Simulation summary

crystal; symmetry; functional; longitudinal acoustic velocity (polycrystalline average) [km s⁻¹]; polycrystalline transverse sound velocity [km s⁻¹]; Θ_D (elastic) [K]
YScZnAg; F-43m; PET-OMat-S (machine-learned potential); 4.261; 2.232; 266.6